DFT (r2SCAN) predicts that O diffusing interstitially in niobium nitride (NbN) (P-6m2, no. 187) (remark: not checked against measurements; a lower path may have been missed) has an activation energy for migration along [001] neglecting zero-point energy of 3.43 eV and a zero-point-corrected activation energy for migration in the [001] direction of 3.39 eV.